* bare TiN(100), reaction [C5HF6O2]* + Ru(EtCp)2 → EtCp* + [C5HF6O2]Ru(EtCp)* (Ru(EtCp)2 = bis(ethylcyclopentadienyl)ruthenium) at a full inhibitor layer of hexafluoroacetylacetone (enol) (bound by Hhfac → C5HO2F6* + ½ H2; 2.8 per nm²), 1.78 nm² cell, gas at 10 Pa: transition-state theory on optB88-vdW//r2SCAN+rVV10 (remark: not checked against measurements; from a constrained structure, not a true saddle; its electronic state is in doubt; the final products' energy is unknown; with estimated vibrations) log₁₀ of the net reaction rate per surface site (s⁻¹) at 150 °C, side reactions ignored -93.7, log₁₀ of the net reaction rate per surface site (s⁻¹) at 250 °C, side reactions ignored -76.0, log₁₀ of the net reaction rate per surface site (s⁻¹) at 350 °C, side reactions ignored -63.9